At the r2SCAN+rVV10 level, Ti3NbRu4 (#123) shows a density of electronic states g(E) within roughly 0.2 eV on either side of the Fermi level of 0.396 states/eV per atom.
According to DFT-HSE06, A15 Cr (001) (6.2 Å film) has a density of electronic states g(E) within roughly 0.2 eV on either side of the Fermi level of 0.756 states/eV per atom.
According to r2SCAN+SOC, AgAl5 (10-10) (#164) (12.4 Å film) has a density of electronic states g(E) within roughly 0.2 eV on either side of the Fermi level of 0.356 states/eV per atom.
At the DFT (LDA) level, RhZn2Ga (P63/mmc) shows a density of electronic states g(E) within roughly 0.2 eV on either side of the Fermi level of 0.462 states/eV per atom.